DFT results

When YScInN3 in Imm2 is calculated with HSE06 hybrid DFT (remark: doubtful: it includes the strain energy of another functional's geometry), the energy relative to the C2/m order with 71% unlike pairs is -13.99 meV/atom.